A Fe interstitial defect in 4H-silicon carbide (4H polytype, charge +2, no free-carrier scattering, averaged over directions) was studied in PBEsol (partly with r2SCAN force constants) + T-matrix and Boltzmann transport (remark: the same calculation in r2SCAN missed its lab check on dopants that give free carriers; the defect's scattering is probably a little low), where its threshold defect concentration (10% decrease in lattice thermal conductivity κ_lat, 300 K) equals 6.7e+18 cm^-3 and its threshold defect concentration (50% decrease in lattice thermal conductivity κ_lat, 300 K) equals 9.4e+19 cm^-3. Within HSE06 (partly with r2SCAN force constants) + T-matrix and Boltzmann transport, a Si interstitial defect in cubic diamond (carbon) (charge -1, 1 unpaired electron, no free-carrier scattering) (remark: the same calculation in r2SCAN missed its lab check on dopants that give free carriers; leaves out scattering by the defect's spin or reorientation; from a small supercell, whose images affect the defect strongly) is found to have a threshold defect concentration (10% decrease in lattice thermal conductivity κ_lat, 300 K) of 1.2e+18 cm^-3 and a threshold defect concentration (50% decrease in lattice thermal conductivity κ_lat, 300 K) of 1.7e+19 cm^-3.